Simulation summary

S (P-1), at p = 1 GPa by HSE12s → calculated band gap 3.2 eV; vs experiment: S (orthorhombic, Fddd) at ambient pressure: band gap = 2.6 eV
FeIr4Al3 (P4/mmm) by r²SCAN → calculated band gap 0.0 eV
Ta4NbSe10 (Cm) by HSE06+D3(BJ) → calculated band gap 0.0 eV
MnPdPtO6 (P-31c), ferromagnetic (0001) planes stacked antiferromagnetically by PBEsol+SOC → calculated band gap 1.0 eV